[r²SCAN+rVV10] GeTeSe in C2/c: density ρ = 5.05 g/cm3, energy relative to the most stable decomposition products = 13 meV per atom, atomization energy per atom = 3.25 eV atom⁻¹; vs measured: GeTeSe (β): density 5.2 g/cm³ (after shock compression)
[r2SCAN meta-GGA] Ti2RuSi in I4/mcm: density ρ = 6.16 g/cm3, energy relative to the most stable decomposition products = 283 meV per atom, atomization energy per atom = 5.65 eV atom⁻¹, density of states at the Fermi energy = 0.68 per eV per atom